an α-In₂Se₃-structured In₂S₃ single layer (at -2% biaxial strain, uniform polarization reversal at fixed lattice, starting with the fourfold metal below and sixfold above, s is the path length over all atoms) was studied in r²SCAN+rVV10 (remark: not checked against measurements), where its voltage of the top-side vacuum with respect to the bottom-side vacuum at a path length s of 5.31 Å equals 1.67 V.